monoclinic LaAlZrO<sub>5</sub> [C2/c, monoclinic] was studied in DFT-r2SCAN, where its atomic volume equals 13.7 Å3/atom. Within r2SCAN+rVV10, trigonal IrSbTe<sub>4</sub> [P-3m1, trigonal] is found to have an atomic volume of 27.7 Å3/atom. monoclinic Ag<sub>2</sub>ZnCoS<sub>3</sub> [C2, monoclinic] was studied in r2SCAN+rVV10, where its atomic volume equals 19.7 Å3/atom. hexagonal Li<sub>3</sub>NbO<sub>3</sub> [P6<sub>3</sub>/mmc, hexagonal] was studied in DFT-r2SCAN, where its atomic volume equals 12.2 Å3/atom.